Q: What does r2SCAN meta-GGA give for NiPt3 (space group Imm2)?
A: The reflectance at 450 nm is 62 %, the reflectance at 550 nm is 67 %, the reflectance at 633 nm is 71 % and the reflectance at 650 nm is 72 %.

Q: What does r2SCAN meta-GGA give for BaSrPd2Al4 (space group Amm2)?
A: The reflectance at 450 nm is 40 %, the reflectance at 550 nm is 42 %, the reflectance at 633 nm is 53 % and the reflectance at 650 nm is 55 %.

Task: estimate the r2SCAN meta-GGA result for MgTi2Pd9 (space group P4/mmm).
Answer: reflectance at 450 nm 62 %, reflectance at 550 nm 63 %, reflectance at 633 nm 68 % and reflectance at 650 nm 67 %

Q: What does r2SCAN meta-GGA give for V3Te (space group Pm-3n)?
A: The reflectance at 450 nm is 66 %, the reflectance at 550 nm is 64 %, the reflectance at 633 nm is 66 % and the reflectance at 650 nm is 65 %.

Q: What does r2SCAN meta-GGA give for ZrNi4Ru (space group F-43m)?
A: The reflectance at 450 nm is 59 %, the reflectance at 550 nm is 60 %, the reflectance at 633 nm is 57 % and the reflectance at 650 nm is 58 %.

Q: What does r2SCAN meta-GGA give for Ti3Fe5 (space group P4/mmm)?
A: The reflectance at 450 nm is 49 %, the reflectance at 550 nm is 48 %, the reflectance at 633 nm is 50 % and the reflectance at 650 nm is 50 %.

Task: estimate the r2SCAN meta-GGA result for CrFe2Ni (space group I4/mmm).
Answer: reflectance at 450 nm 60 %, reflectance at 550 nm 60 %, reflectance at 633 nm 60 % and reflectance at 650 nm 60 %

Q: What does r2SCAN meta-GGA give for Ca2AuP (space group Amm2)?
A: The reflectance at 450 nm is 42 %, the reflectance at 550 nm is 39 %, the reflectance at 633 nm is 36 % and the reflectance at 650 nm is 36 %.

Task: estimate the r2SCAN meta-GGA result for LaFe2GeSi (space group I4mm).
Answer: reflectance at 450 nm 41 %, reflectance at 550 nm 47 %, reflectance at 633 nm 45 % and reflectance at 650 nm 46 %

Task: estimate the r2SCAN meta-GGA result for Mg6InBi (space group P4/mmm).
Answer: reflectance at 450 nm 76 %, reflectance at 550 nm 76 %, reflectance at 633 nm 72 % and reflectance at 650 nm 71 %

Task: estimate the r2SCAN meta-GGA result for Mn6GeSi (space group P4/mmm).
Answer: reflectance at 450 nm 52 %, reflectance at 550 nm 57 %, reflectance at 633 nm 56 % and reflectance at 650 nm 56 %

Q: What does r2SCAN meta-GGA give for ScZr12Al3 (space group P4/mmm)?
A: The reflectance at 450 nm is 55 %, the reflectance at 550 nm is 58 %, the reflectance at 633 nm is 59 % and the reflectance at 650 nm is 59 %.

Task: estimate the r2SCAN meta-GGA result for V4GeC2S (space group P-6m2).
Answer: reflectance at 450 nm 46 %, reflectance at 550 nm 47 %, reflectance at 633 nm 54 % and reflectance at 650 nm 55 %

Q: What does r2SCAN meta-GGA give for MnSi2 (space group P4/mmm)?
A: The reflectance at 450 nm is 43 %, the reflectance at 550 nm is 43 %, the reflectance at 633 nm is 45 % and the reflectance at 650 nm is 44 %.

Q: What does r2SCAN meta-GGA give for Mg4HfIn5 (space group P4/mmm)?
A: The reflectance at 450 nm is 71 %, the reflectance at 550 nm is 72 %, the reflectance at 633 nm is 73 % and the reflectance at 650 nm is 74 %.

Task: estimate the r2SCAN meta-GGA result for SrNi2Zn2 (space group Fddd).
Answer: reflectance at 450 nm 54 %, reflectance at 550 nm 57 %, reflectance at 633 nm 58 % and reflectance at 650 nm 59 %